Calculated properties

| crystal | space group | case | method | result |
|---|---|---|---|---|
| Co₃Ir₂Si₅ | C2/m | uniaxial strain ε = -1.6% along [100] | r2SCAN meta-GGA | maximum first-shell bond length around iridium 2.815 Å; mean strain normal to the load axis 0.639 % |
| B19 WIr | Pmma | - | r2SCAN meta-GGA | maximum first-shell bond length around iridium 2.804 Å |